Simulation summary

r²SCAN+rVV10//rev-vdW-DF2 run on SiHI adsorbed on Ru/Si-terminated CsCl-type RuSi(110) precovered with 14.4 Si per nm², 0.97 nm² cell (remark: the same calculation in rev-vdW-DF2 missed its lab check on clean surfaces; the surface itself rearranges) finished: formation energy referenced to gas-phase SiH4, HI and H2 = -1.24 eV, ΔΔE_ads vs. clean surface (positive = weaker binding) = 0.63 eV